Simulation summary

Calculations on TiSiO4 (Pnc2) with rigid-ion Morse (force field) (remark: doubtful: it relaxed to a cell whose proportions differ from the given one's by over 8%) yield a shear modulus (Hill average) of 96.45 GPa, a Young's modulus (Hill average) of 244.2 GPa, a Poisson's ratio (Hill average) of 0.266, a longitudinal speed of sound in a polycrystal of 8.751 km/s, a transverse speed of sound in a polycrystal of 4.941 km/s and an elastic Debye temperature of 764.5 K. Calculations on TiAg3Te4 (P-43m) with MACE-MPA-0 (machine-learned potential) yield a shear modulus (Hill average) of 5.95 GPa, a Young's modulus (Hill average) of 14.93 GPa, an elastic constant C11 of 16.23 GPa, an elastic constant C12 of 7.08 GPa, an elastic constant C44 of 7.10 GPa and a Poisson's ratio (Hill average) of 0.254. Calculations on FrK3F4 (Cmmm) with PET-MAD-S 1.6 (machine-learned potential) yield a shear modulus (Hill average) of 13.70 GPa, a Young's modulus (Hill average) of 35.93 GPa, a Poisson's ratio (Hill average) of 0.311, a longitudinal speed of sound in a polycrystal of 3.584 km/s, a transverse speed of sound in a polycrystal of 1.877 km/s and an elastic Debye temperature of 222.3 K. With BEEF-vdW, we obtain for Ba4O3 (P-43m) a shear modulus (Hill average) of 9.68 GPa, a Young's modulus (Hill average) of 26.33 GPa, an elastic constant C11 of 39.44 GPa, an elastic constant C12 of 27.11 GPa and an elastic constant C44 of 13.10 GPa.